* tetragonal BTO (P4mm), under biaxial strain of -1.5% in the (100) plane: B3LYP calculated band gap 3.5 eV [measured: unstrained BaTiO3 (P4mm): band gap = 3.1 eV (bulk)]